DFT results

HISS predicts that an O monovacancy adjacent to C substituting for O in monoclinic hafnia (O sites with 4 Hf ligands, mean bond length 2.20 Å, and 3 Hf ligands, mean bond length 2.08 Å, net spin moment 1 μB when the charge is +3 and 0 μB when it is +2, metastable geometry at charge +3) (remark: it has rearranged away from the named sites; one charge is never the lowest (negative U); the host also self-traps holes; such barriers missed their lab check, and real ones can be far lower) has a classical hole-capture energy barrier from the crossing of the configuration-coordinate curves, initial charge +2 of 0.62 eV and a hole capture barrier from Marcus theory (initial charge state +2) of 0.57 eV.
HSE predicts that C on Si's site next to a vacancy of Si in 4H-SiC (space group P63mc) (on the hexagonal site of Si and the quasi-cubic site of Si, net spin 2 μB at charge 0 and 3 μB at charge -1, in a metastable form at charge 0) (remark: may be a broken-symmetry spin state; the spin is unsure; such barriers missed their lab check, and real ones can be far lower) has a classical hole-capture energy barrier from the crossing of the configuration-coordinate curves, initial charge -1 of 1.24 eV and a hole capture barrier from Marcus theory (initial charge state -1) of 1.21 eV.
HSE predicts that N substituting for O adjacent to Li substituting for Zn in IGZO (space group P2/m, #10) (with an ordered cation distribution, O site with local environment 2 Ga + 2 Zn, mean neighbour distance 1.99 Å, net spin moment 1 μB when the charge is +3 and 2 μB when it is +2, in a metastable geometry when it is +2) (remark: one charge is never the lowest (negative U); from an extrapolated curve; such barriers missed their lab check, and real ones can be far lower) has a height of the crossing point above the initial-state minimum in the configuration coordinate diagram, electron capture at q = +3 of 0.08 eV, a Marcus electron-capture barrier, q = +3 of 0.10 eV and a hole capture barrier from Marcus theory (initial charge state +2) of 0.26 eV.
DD-r²SCAN predicts that a H interstitial defect adjacent to Ti substituting for Al in wurtzite aluminum nitride (total spin moment of 1 μB in the +1 charge state and 0 μB in the 0 charge state, with a metastable structure in the +1 charge state) (remark: one charge is never the lowest (negative U); such barriers missed their lab check, and real ones can be far lower) has a height of the crossing point above the initial-state minimum in the configuration coordinate diagram, electron capture at q = +1 of 2.17 eV, a classical hole-capture energy barrier from the crossing of the configuration-coordinate curves, initial charge 0 of 0.20 eV and a hole capture barrier from Marcus theory (initial charge state 0) of 0.06 eV.
HISS predicts that Tc substituting for Ti in antiferrodistortive STO (total magnetization (μB): 1 for q = +2, 2 for q = +1) (remark: depends on the cell's size; may include a distortion of the host itself; from an extrapolated curve; such barriers missed their lab check, and real ones can be far lower) has a height of the crossing point above the initial-state minimum in the configuration coordinate diagram, electron capture at q = +2 of 0.52 eV and a classical hole-capture energy barrier from the crossing of the configuration-coordinate curves, initial charge +1 of 0.08 eV.
DD-r²SCAN predicts that Na on Ga's site in β-Ga2O3 (space group C2/m) (on the Ga site with 6 O neighbours at a mean 2.00 Å, net spin 0 μB at charge 0 and 1 μB at charge -1) (remark: a lower electronic state was found; one vibration describes it poorly; from an extrapolated curve; such barriers missed their lab check, and real ones can be far lower) has a height of the crossing point above the initial-state minimum in the configuration coordinate diagram, electron capture at q = 0 of 0.09 eV and a Marcus electron-capture barrier, q = 0 of 0.00 eV.
DD-r²SCAN predicts that Co substituting for Ti in rutile titania (total magnetization (μB): 2 for q = +1, 1 for q = 0) (remark: one charge is never the lowest (negative U); the same atoms are lower as another defect; depends on the cell's size; the host also self-traps holes; from an extrapolated curve; such barriers missed their lab check, and real ones can be far lower) has a classical hole-capture energy barrier from the crossing of the configuration-coordinate curves, initial charge 0 of 0.10 eV and a hole capture barrier from Marcus theory (initial charge state 0) of 0.09 eV.
HISS gives P substituting for O in wurtzite zinc(II) oxide (total magnetization (μB): 1 for q = +2, 0 for q = +1) (remark: one charge is never the lowest (negative U); such barriers missed their lab check, and real ones can be far lower) a height of the crossing point above the initial-state minimum in the configuration coordinate diagram, electron capture at q = +2 of 0.23 eV, a Marcus electron-capture barrier, q = +2 of 0.17 eV and a hole capture barrier from Marcus theory (initial charge state +1) of 0.12 eV.